[r2SCAN] double perovskite GdSr2SbO6: highest phonon frequency ω_max = 729 cm-1, DOS-weighted average phonon frequency ω_av = 303 cm-1, Debye characteristic temperature from the first moment of the phonon spectrum = 581 K, maximum phonon gap = 71 cm-1, zero-point vibrational energy (ZPVE) = 56.3 meV/atom, c_v at 298 K = 0.369 J/(g K)
[r²SCAN+U] rhombohedral Mn2Ba3O8 [R-3m]: square root of the c-axis mean-square displacement (MSD) of Ba at 298 K = 0.083 Å, rms displacement of Ba perpendicular to c at 298 K = 0.111 Å, square root of the c-axis mean-square displacement (MSD) of Mn at 298 K = 0.078 Å, rms displacement of Mn perpendicular to c at 298 K = 0.080 Å, square root of the c-axis mean-square displacement (MSD) of O at 298 K = 0.107 Å, rms displacement of O perpendicular to c at 298 K = 0.130 Å